Simulation summary

TASK gives a regular As-As bond with added F near the interface of Al2O3 on As-terminated GaAs(001) (1.0 Å into the GaAs from interface 1, the upper As-terminated (001) face of GaAs against Al2O3) (remark: one site in one model; one charge is only metastable; the passivant doesn't stay bonded at the defect; the defect moves or rebonds away from this site; the same calculation in HSE06 missed its lab check) a (+1/0) charge transition level above the VBM of GaAs of -1.06 eV.